Compound, Symmetry, Method, Mean atomic volume [Å^3/atom]
HfZrSnS6, No. 149, HSE06+D3(BJ), 21.7